Computed values

At the r²SCAN level, monoclinic Li2B6O9F2 (space group Cc, #9) shows a strongest infrared line wavenumber of 1386 cm⁻¹, an intensity of the strongest infrared line of 1377 km/mol, a total IR intensity of 15120 km/mol and a max. polar LO freq. of 1576 cm⁻¹.

At the r²SCAN level, cubic Na3AsS3 (space group P2_13, #198) shows an electron Fröhlich coupling constant of 6.31 and an average energy of the polar longitudinal-optic modes of 28 meV.